Computed values

At the r2SCAN+rVV10 level, a surface Ti atom (bonded to 5 Si, and to Cl of the adsorbate; 0.1 Å above the adsorbate-free surface's top heavy atom) beside reacted HCl (split into Cl (on Ti) and H (on Si and Ti)) on bare TiSi₂ (001) substrate (C54 phase) (0.64 nm⁻² coverage) (remark: the thin slab distorts; the surface is metastable, as it has a lower form; includes a rearrangement of the slab; other products may be lower) shows a shortest Ti–Si bond length of 2.62 Å, a largest bonded Ti–Si distance of 2.80 Å and a d(Ti–Cl_ads) of 2.49 Å.
According to rev-vdW-DF2//r2SCAN+rVV10, the reaction Ru(acac)2(CO)2 → Ru(acac)(CO)2* + acac* (Ru(acac)2(CO)2 = bis(acetylacetonato)dicarbonylruthenium) on a-WO₃ with 4.1 OH/nm² (W native oxide model) (in-plane cell area 1.46 nm²) (remark: not checked against measurements; one patch of a glass that a learned potential made) has a reaction energy from the separated reactants to the adsorbed products of 0.10 eV.
At the PBE0-D3(BJ)//ωB97X-D3(BJ) level, the gas-phase dissociative electron attachment e⁻ + AlMe2(dmae) → AlMe(dmae) + CH3⁻ (dmae: 2-dimethylaminoethoxo) (remark: not checked against measurements) shows a reaction threshold energy from thermochemistry at 0 K of 3.62 eV.
At the rev-vdW-DF2//r2SCAN+rVV10 level, atomic N adsorbed on bare hexagonal La2O3(0001) (coverage 0.83 per nm²) (remark: not checked against measurements; a bond of the surface opens) shows an adsorption energy (negative if bound) of -2.31 eV and an adsorption energy with respect to 1/2 N₂(g) of 2.85 eV.
At the scalar-relativistic r2SCAN level, a pair of neutral Zn and Se atoms in vacuum (lowest-lying state found, unrestricted orbitals) shows an expectation value of the total spin-squared operator S² at r = 0.25 Å of 2.00, an expectation value of the total spin-squared operator S² at r = 0.3 Å of 0.00, an expectation value of the total spin-squared operator S² at r = 0.35 Å of 0.00, an expectation value of the total spin-squared operator S² at r = 0.4 Å of 0.00, an expectation value of the total spin-squared operator S² at r = 0.45 Å of 6.00 and an expectation value of the total spin-squared operator S² at r = 0.5 Å of 2.01.
At the HSE06 on r2SCAN+rVV10 geometries level, w-AlN:Sc with Sc at 4.17% of cation sites (zero stress, single Al₄₆Sc₂N₄₈ SQS, lowest-energy unconstrained switching path found, 48 f.u. reversed) (remark: not checked against measurements) shows a polarization switching barrier of 84.6 meV per formula unit.
According to r²SCAN, diffusion of interstitial Ti in BN (F4̄3m) (path: the lowest for long-range travel, charge +2) (remark: a rival form or path lies close; not checked against measurements) has an energy barrier to migration with the cell volume changed hydrostatically by -1.5% of 1.168 eV, an energy barrier to migration with the cell volume changed hydrostatically by +1.5% of 1.149 eV, an Em at -2% biaxial (001) in-plane strain, most favourable orientation of 1.032 eV, an Em at +2% biaxial (001) in-plane strain, most favourable orientation of 1.084 eV, a lowest migration barrier over all orientations with uniaxial stress along [110] giving -1% strain of 1.060 eV and a lowest migration barrier over all orientations with uniaxial stress along [110] giving +1% strain of 1.127 eV.
According to PBEsol, the band of the umbrella of CH3 bonded to Si (3 modes per cell) at the reacting site after the step O-H* + SiMe3(NMe2) → O-SiMe3* + HNMe2 on hydroxylated monoclinic ZrO2(-111), with 4.5 bridging OH per nm² (1.3 nm² cell) (remark: not checked against measurements; the product may have lower forms) has an infrared intensity per cell for polarization perpendicular to the surface of 22 km/mol.
At the PBEsol level, a (110) superlattice of perovskite SrTiO3 and SrZrO3 (1 and 1 cation planes in turn, stress-free, space group P21, pseudocubic axes a ≤ b, single domain at 0 K and fixed strain) (remark: the same calculation in r2SCAN+rVV10 missed its lab check; the cell is polar, so this may be a frozen ferroelectric's response; omits the quantum motion that keeps real SrTiO3 non-polar) shows a lowest principal value of the static dielectric constant κ of 27.4, an intermediate principal static relative permittivity of 48.1 and a static relative permittivity εr (maximum principal value) of 64.5.
At the r2SCAN+rVV10 level, one Li atom on free-standing pristine monolayer 1H-MoSe2 (where it lands) shows a Bader effective charge of Li, positive for electron loss of 0.90 e and a minimum Li–Se distance of 2.48 Å.
According to r2SCAN+rVV10, rutile-structured TiO₂ with Ti-site co-substitution of 1 La and 1 Ta per 8-f.u. supercell (most stable ordering identified (P1), optimized at zero stress, undistorted rutile axes labeled so that a ≤ b) (remark: not checked against measurements; the rutile cell is partly reconstructed) has an a-axis lattice constant of 4.881 Å, a cell parameter along the b axis of 4.895 Å, a length of lattice vector c of 3.067 Å, a V per formula unit of 36.35 Å3 and a largest absolute difference between a cell angle and 90° of 7.2 °.
At the PBE0-D3(BJ) level, the gas-phase reaction Al(C2H5)2(hfac) → AlH(C2H5)(hfac) + C2H4 (hfac: hexafluoroacetylacetonate) shows an abs(ν_imag) at the TS of 630 cm-1, a TS C···H distance (bond cleavage) of 1.617 Å, a TS Al···C distance (bond cleavage) of 2.206 Å and a d(Al–H) at the transition state for the incipient bond of 1.682 Å.